Computed values

Task: estimate the B3LYP result for monoclinic Mg2Zn2SeTe3 in Pm (+3% (001) biaxial strain, out-of-plane dimension fixed).
Answer: calculated lowest direct bandgap 1.973 eV